Computed values

Al2NOSc6 (space group Fm-3m) by r2SCAN -> field gradient Vzz (N) 0.00 ×10²¹ V/m²
C15H11N3O3 (space group Cc) by r2SCAN+rVV10 -> shear modulus 6.5 GPa, Young's modulus 17.1 GPa, Poisson ratio 0.31, density 1.52 g/cm³, hydrostatic bulk modulus 12.8 GPa, universal anisotropy index 4.9